Computed values

Y5AsS4 in Immm; r2SCAN meta-GGA; mean atomic volume 21.8 Å³ per atom
Sc3Si2 in P4/mbm; r2SCAN+rVV10; intraband plasma frequency for a-axis polarisation 2.67 eV; b-axis plasma energy ħω_p 2.67 eV; plasma frequency ω_p along c 2.31 eV; ω_p (maximum over directions) 2.67 eV
MgGa2SiN4 in Pmn21, temperature: 300; r2SCAN meta-GGA; phonon thermal conductivity along the c axis at 300 K from r2SCAN Boltzmann transport calculations 77.95 W/m·K
RbPaO3 in Pm-3m, (310) surface; r2SCAN meta-GGA; surface energy per unit area 1.03 J m⁻²